Ba6SnSiO2 (space group #123) was studied in r2SCAN, where its density equals 5.246 g/cm3, its average nearest-neighbor distance equals 2.928 angstrom, its lattice constant a equals 7.660 angstrom, its lattice constant c equals 5.410 angstrom and its mean bond length between the Ba site and its 2 nearest neighbours equals 2.707 angstrom.